Computed values

AlTi2C (P63/mmc, #194), MAX-phase structure, in tension along [10-10], other stresses relaxed | r2SCAN | strain energy (at 1% tensile strain) 1.3 meV/atom | strain energy (at 2.5% tensile strain) 7.9 meV/atom | strain energy (at 5% tensile strain) 30.1 meV/atom | strain energy (at 7.5% tensile strain) 64.3 meV/atom | strain energy (at 10% tensile strain) 108.5 meV/atom | strain energy (at 12.5% tensile strain) 160.4 meV/atom
monoclinic HfO2, complex formed by Ba on the Hf site and Ta on the Hf site, charge 0, spin 1/2, about C1 symmetry, nucleus: O with 1 O at 2.04 Å and 4 Hf at 2.13 to 2.77 Å, with the most spin | HSE06 (remark: this charge is never the stable one) | principal ¹⁷O hyperfine value (smallest in size) 2.52 MHz | principal ¹⁷O hyperfine value (middle in size) 4.14 MHz | principal ¹⁷O hyperfine value (largest in size) -258 MHz | core-polarization part of the isotropic ¹⁷O hyperfine coupling 75.0 MHz
bare Al(111), ordered monolayer of the carboxylic acid C13H10O2 (R-COOH → RCOO* + ½ H2, R = biphenyl-4-yl), 3.63 molecules per nm², 1 per cell | rev-vdW-DF2 (remark: not checked against measurements; a thicker slab binds a little more weakly) | reaction energy per molecule (from the uncoated surface and the gas, negative if favourable) -2.40 eV | reaction energy per area (from the uncoated surface and the gas, negative if favourable) -8.7 eV/nm²
a 3-atom Mn cluster on α-cristobalite SiO2(101) with 2.4 OSiMe3 and 2.4 OH per nm², unreacted with the surface | PBEsol (remark: the same calculation in r2SCAN+rVV10 missed its lab check; may include a change of the surface itself; an atom lies within the surface; rests on an intact structure that is metastable against reacting with the surface; its magnetic state differs between methods; the flat form isn't level) | energy of the heaped or upright form less the flat-lying form -0.84 eV
beta-Ga2O3, complex formed by N on the O site and an O monovacancy, on the O site with 4 Ga neighbours at a mean 2.01 Å and the O site with 4 Ga neighbours at a mean 2.01 Å, net spin 1 μB at charge +2 and 0 μB at charge +1, in a metastable form at charge +2 | HISS (remark: such barriers missed their lab check, and real ones can be far lower) | classical capture barrier from the configuration-coordinate curves (electron capture at charge +2) 0.81 eV | Marcus capture barrier (electron capture at charge +2) 0.58 eV
H-covered In0.5Ga0.5P(001)-2×2, reaction Ga(C2H5)3(g) + H* → Ga(C2H5)2* + C2H6(g) (exchange with a surface group; the molecule's C atom bonds to the surface group's H atom, and the rest of the molecule stays on the surface) at a surface P atom, one H on each dimer, 1.28 nm² cell | transition-state theory on HSE06-D3(BJ)//r²SCAN+rVV10 (remark: not checked against measurements; one random arrangement of the alloy) | log10 of the rate constant of crossing the barrier in s⁻¹ (from the adsorbed state, 400 °C) 5.7 | log10 of the rate constant of crossing the barrier in s⁻¹ (from the adsorbed state, 550 °C) 7.0 | log10 of the rate constant of crossing the barrier in s⁻¹ (from the adsorbed state, 700 °C) 7.9
gas-phase protolysis SiH(N(CH3)2)(OH)2 + H2O → Si(N(CH3)2)(OH)3 + H2 | ωB97X-D3(BJ) | reaction entropy at 298 K and 1 bar -35.0 J/(mol K) | zero-point contribution to the reaction enthalpy -13.4 kJ/mol
the aqueous cleavage of the Ge-N bond of GeF3-NH2 (a cluster model of the oxidised surface of a nitride of Ge) by OH⁻, 3 further explicit waters, etchant at 1 mol/L, associative path | ωB97M-V/C-PCM//B3LYP-D4 (remark: this method missed its lab check) | Gibbs energy barrier at 25 °C (largest rise from the reactants or any minimum reached first) 43.9 kJ/mol | log10 of the Eyring rate per bond in s⁻¹ (25 °C, 1 mol/L of etchant) 5.1
adsorbed Mo(CH2CHCH2)4 on Mo(110) with preadsorbed O at 11.4 atoms/nm², 1.75 nm² cell | rev-vdW-DF2 (remark: this method missed its lab check on clean surfaces; the layer has a lower arrangement that the search missed; it binds differently on the clean surface) | change in adsorption energy from the clean surface (positive if weaker) 1.36 eV
F-terminated Si0.5Ge0.5(100)-(2×1) surface with one F per dimer atom, etch step F2(g) → F (on a further Si and a further Ge) + F (on the site's own Ge), with the surface's Si-Ge parted (the first reaction of F2 near the Ge-Ge back bond of (*Ge)GeF3; once the site has reacted with 2 F2), 1.22 nm² cell | transition-state theory on rev-vdW-DF2//r²SCAN+rVV10 (remark: r2SCAN+rVV10 missed its lab check on barriers; a lower path may exist; another bond may react more easily; one random arrangement of the alloy; the saddle may be that of another motion) | log10 of the rate of crossing the barrier in s⁻¹ (from the gas at 1 Torr, per free site, 25 °C) 3.6 | log10 of the rate of crossing the barrier in s⁻¹ (from the gas at 1 Torr, per free site, 250 °C) 3.5 | log10 of the rate of crossing the barrier in s⁻¹ (from the gas at 1 Torr, per free site, 600 °C) 3.6
Ag (Fm-3m), Mg on Ag's site next to a vacancy of Ag, in the lowest form on its migration path | r2SCAN (remark: the same calculation in PBEsol missed its lab check) | relaxation volume -5.1 Å³
NbN (Fm-3m, #225), under a constant hydrostatic pressure of 8 GPa, in tension along [111], other stresses relaxed, stress and strain counted from the hydrostatic state | r2SCAN (remark: in r2SCAN the structure is unstable, or nearly so, even before it's strained) | transverse strain (along [1-10], at 55% tensile strain) -9.9 % | transverse strain (along [1-10], at 57.5% tensile strain) -10.0 % | transverse strain (along [1-10], at 60% tensile strain) -10.2 %
amorphous In-Ga-Zn oxide (In:Ga:Zn = 1:3:2), O atom (bonded to 2 Ga and 1 Zn; 2.60 Å from the defect) at an O vacancy with one H 2.5 Å away (charge -1; as H on metal; the missing O was bonded to 2 In, 1 Ga and 1 Zn; the metals nearest to the vacant site are In at 1.8 Å, In at 1.9 Å, Ga at 2.3 Å, Zn at 2.5 Å and Zn at 3.7 Å) | r2SCAN (remark: not checked against measurements; a learned potential made the glass; metals trap two of the electrons, and in HSE06 such forms are almost never as stable as charge +1; without the cell's charged background, about 0.2 eV higher per unit of positive charge; with the core hole its sign may differ) | initial-state O 1s binding-energy shift (relative to its element's mean in the defect-free film) -0.02 eV | initial-state O 1s binding-energy shift (relative to the same atom without the defect) 0.31 eV
InGaZnO4 (amorphous), reaction Zn-O + HBr → Zn-Br + H-O of one molecule with one Zn-O bond, at one 1.97 Å bond picked as typical, with the attacked Zn bonded to 4 O, and the leaving O to 1 Zn, 1 Ga and 2 In at angles of 104°, 106° and 112° to the bond | r²SCAN+rVV10 (remark: this method missed its lab check on reaction energies; a learned potential made the glass; other bonds change too; the search is unsure in glasses with a metal; the molecule falls apart with no barrier; includes a lasting rearrangement of the glass) | free energy of reaction (each gas at 1 bar, 25 °C) 1.57 eV | free energy of reaction (each gas at 1 bar, 400 °C) 2.21 eV | free energy of reaction (each gas at 1 bar, 900 °C) 3.05 eV
wurtzite AlN (P63mc), B on Al's site next to a vacancy of N, net spin 0 μB at charge +3 and 1 μB at charge +2 | HSE06 | transition level above valence band (+3/+2) 1.35 eV | transition level below conduction band (+3/+2) 4.24 eV
the gas-phase dissociative electron attachment e⁻ + Sc(OEt)3 → Sc(OEt)2 + OEt⁻ | r²SCAN-D4//ωB97X-D3(BJ) (remark: not checked against measurements) | thermochemical threshold energy at 0 K 3.15 eV
SrHfO3 (perovskite, 8 f.u. cell, 1 Zn in place of Hf, 2 La in place of Sr), lowest arrangement found, stress-free, space group P1, pseudocubic axes a ≤ b ≤ c, single domain at 0 K and fixed strain | r²SCAN+rVV10 with PBEsol's Born charges and ε∞ (remark: this method missed its lab check) | lowest principal static permittivity 26.1 | middle principal static permittivity 26.5 | highest principal static permittivity 29.4
diamond cubic Si (Fd-3m, #227), complex formed by Bi at a substitutional site and a Si self-interstitial, net spin 1 μB at charge +2 and 0 μB at charge +1, in a metastable form at charge +1 | HSE06 (remark: one charge is never the lowest (negative U); it has rearranged away from the named sites; the pair isn't bound at some charges; such energies were too low in their lab check) | vertical emission energy if radiative (electron capture at charge +2) 0.50 eV | vertical photoionization energy (electron release from charge +1) 0.96 eV | vertical emission energy if radiative (hole capture at charge +1) 0.18 eV | vertical photoionization energy (hole release from charge +2) 0.64 eV
T-phase (P42/nmc) ZrO2 (101) film with 6 layers of metal ions and vacuum on both sides, indexed on a 3.6 × 3.6 × 5.2 Å cell, bare, doped with 2 Dy for Zr and 1 O vacancy per 45 Å² cell, dopants in the second cation layer | r²SCAN+rVV10 (remark: not checked against measurements) | mean effective coordination number of Dy 7.6 | mean bond length of Dy 2.322 Å | mean Bader charge of Dy 2.13 e | shortest distance from Dy to Dy 3.63 Å | shortest distance from Dy to O vacancy 4.05 Å | mean change in the bond vectors far from the dopants 0.03 Å
gas-phase dissociative ionization e⁻ + YCl2(NEt2) → YCl(NEt2) + Cl⁺ + 2 e⁻ | ωB97M-V//ωB97X-D3(BJ) (remark: not checked against measurements) | thermochemical threshold energy at 0 K 18.44 eV
amorphous gallium zinc oxide with an atomic Ga:Zn ratio of 1:1, nearest metal to an H on metal at interstitial H (charge -1) | r²SCAN ΔSCF (remark: not checked against measurements; a learned potential made the glass; without the cell's charged background, about 0.2 eV higher per unit of positive charge; some sites aren't minima in HSE06; some sites include a lasting rearrangement of the glass; most sites probably have a lower form) | core-level Zn 2p binding-energy shift (relative to its element's mean in the defect-free film, mean over 25 sites where that is Zn) -0.05 eV | core-level Zn 2p binding-energy shift (relative to its element's mean in the defect-free film, lowest of 25 sites where that is Zn) -0.55 eV | core-level Zn 2p binding-energy shift (relative to its element's mean in the defect-free film, highest of 25 sites where that is Zn) 0.54 eV | core-level Zn 2p binding-energy shift (relative to its element's mean in the defect-free film, mean over the 17 sites where it's bonded to 3 O and 1 H) 0.05 eV | core-level Zn 2p binding-energy shift (relative to its element's mean in the defect-free film, mean over the 8 sites where it's bonded to 4 O and 1 H) -0.26 eV
amorphous In-Ga-Zn oxide (In:Ga:Zn = 5:1:6), Zn atom (bonded to 4 O; 3.20 Å from the defect) at interstitial H (charge +1; as a hydroxyl; nearest metals Zn at 2.4 Å, Ga at 2.6 Å, Zn at 2.6 Å, Zn at 2.7 Å and In at 2.8 Å) | LAK on r²SCAN geometries (remark: such values missed their lab check; a learned potential made the glass) | quadrupole coupling C_Q of ⁶⁷Zn 12.8 MHz
amorphous gallium zinc oxide with an atomic Ga:Zn ratio of 5:1, O atom (bonded to 3 Ga; 2.49 Å from the defect) at an O vacancy with one H 4.0 Å away (charge +1; as H on metal; the missing O was bonded to 3 Ga; the metals nearest to the vacant site are Ga at 1.7 Å, Ga at 2.1 Å, Ga at 2.4 Å, Ga at 3.0 Å and Ga at 3.4 Å) | r2SCAN (remark: not checked against measurements; a learned potential made the glass; includes a lasting rearrangement of the glass; without the cell's charged background, about 0.2 eV higher per unit of positive charge; with the core hole its sign may differ) | initial-state O 1s binding-energy shift (relative to its element's mean in the defect-free film) -0.01 eV | initial-state O 1s binding-energy shift (relative to the same atom without the defect) 0.50 eV
gaseous CoCp(CO)(N2)⁻, doublet, in loosely held pieces, anion of: carbonyl(cyclopentadienyl)(dinitrogen)cobalt | ωB97X-D3(BJ) | zero-point energy 2.624 eV